DFT-r2SCAN gives Fe2Pd3Pt4 (C2/m) a volume magnetization μ0M of 0.79 T and a spin polarisation P(EF) of -35 %.
DFT-r2SCAN gives Ti3Ni2IrAl3 (P-62m) a volume magnetization μ0M of 0.15 T and a spin polarisation P(EF) of 38 %.
DFT-r2SCAN gives Y2Ni16Al (R3m) a volume magnetization μ0M of 0.31 T and a spin polarisation P(EF) of -64 %.
DFT-r2SCAN predicts that Rh2PdSn (Fm-3m) has a volume magnetization μ0M of 0.13 T and a spin polarisation P(EF) of -67 %.